DFT results

DFT-PBE gives NbV2N3 [P-6m2] a cell parameter a of 2.826 Å and a lattice constant c of 8.182 Å.
DFT-PBEsol gives a Ga_Pb center (site 3 of 3) in Pb3Mg3S5Se [P3m1] (1 of 12 replaced) a cell parameter a of 3.906 Å, a lattice constant c of 19.66 Å, a ⟨d_NN⟩ (dopant site, 6-fold coordination) of 2.816 Å and a ΔV/V (per-atom volumes) of -1.380 %.
DFT-PBEsol predicts that InSc2YN4 [I-4m2] has a cell parameter a of 4.628 Å, a lattice constant c of 9.241 Å, a density ρ of 5.867 g cm⁻³, a mean NN distance of 2.241 Å and a minimum interatomic distance of 2.199 Å.
DFT-r2SCAN gives HgMgSeTe [R3m] a cell parameter a of 4.448 Å, a lattice constant c of 21.68 Å, a density ρ of 5.787 g cm⁻³, a mean NN distance of 2.692 Å and a minimum interatomic distance of 2.640 Å.
DFT-PBEsol predicts that Ta2ZnO6 [C2] has a cell parameter a of 9.928 Å, a length of lattice vector b of 3.853 Å, a lattice constant c of 6.284 Å, a density ρ of 7.800 g cm⁻³, a mean NN distance of 1.884 Å and an angle β between the conventional lattice vectors a and c of 112.0 degrees.
DFT-PBE gives PtIrSi2 [P21/m] a cell parameter a of 5.473 Å, a length of lattice vector b of 3.580 Å, a lattice constant c of 6.094 Å and an angle β between the conventional lattice vectors a and c of 90.65 degrees.
DFT-r2SCAN predicts that a two-dimensional (2D) nanosheet of Sb2Ge3O9 has a cell parameter a of 7.243 Å, a length of lattice vector b of 7.247 Å and a thickness t measured between outermost atomic centres of 4.810 Å.
DFT-PBEsol gives ordered Sn0.25Ge0.75 [C2/m] a cell parameter a of 13.82 Å, a length of lattice vector b of 4.174 Å, a lattice constant c of 7.244 Å, a density ρ of 5.429 g cm⁻³, a mean NN distance of 2.507 Å and an angle β between the conventional lattice vectors a and c of 99.84 degrees.
DFT-PBE gives ordered In0.5Ga0.5N [R3m] a cell parameter a of 3.394 Å, a lattice constant c of 16.73 Å, a density ρ of 6.342 g cm⁻³, a mean NN distance of 2.017 Å and a minimum interatomic distance of 1.942 Å.
DFT-PBEsol gives Cd substituting for Sc (site 1 of 3) in Sc5GaN6 [C2/m] (1 in 10) a cell parameter a of 16.29 Å, a length of lattice vector b of 3.147 Å, a lattice constant c of 5.456 Å, a ⟨d_NN⟩ (dopant site, 6-fold coordination) of 2.331 Å and a ΔV/V (per-atom volumes) of 1.395 %.
DFT-PBE gives a Ga_Sn center in ordered Sn0.2Si0.8C [R3m] (1 of 4 replaced) a cell parameter a of 3.168 Å, a lattice constant c of 39.35 Å, a ⟨d_NN⟩ (dopant site, 4-fold coordination) of 2.004 Å and a ΔV/V (per-atom volumes) of -1.758 %.
DFT-PBE predicts that a Hf_Y center in YB6 [Pm-3m] (1 of 8 replaced) has a cell parameter a of 4.102 Å, a ⟨d_NN⟩ (dopant site, 24-fold coordination) of 3.083 Å and a ΔV/V (per-atom volumes) of 0.294 %.